Simulation summary

At the transition-state theory on PBEsol with r2SCAN+rVV10's prefactor level, Ag/Mo(110), single adatom at a close-packed step (remark: the same calculation in r2SCAN+rVV10 missed its lab check on barriers) shows a rate per path of hopping along the step's foot (25 °C) of 2e+08 s⁻¹, a rate per path of hopping along the step's foot (100 °C) of 1.2e+09 s⁻¹, a rate per path of hopping along the step's foot (250 °C) of 8.6e+09 s⁻¹ and a rate per path of hopping along the step's foot (400 °C) of 2.6e+10 s⁻¹.
According to scalar-relativistic MP2, the isolated neutral Rb–Y diatomic system (lowest-lying state found, central collision (b = 0), energy in the centre-of-mass frame) (remark: not checked against measurements) has a distance of closest approach (at 1000 eV) of 0.636 Å.